With r2SCAN meta-GGA, we obtain for Pd5Ag2Bi in I4/mmm a lattice parameter a of 4.141 Å, a lattice constant c of 15.53 Å, a calculated density of 11.94 g/cc and an average nearest-neighbor distance of 2.824 Å.

Calculations on Pb3Hg5S7Se in P3m1 with B3LYP (remark: doubtful) yield a calculated band gap of 0.93 eV.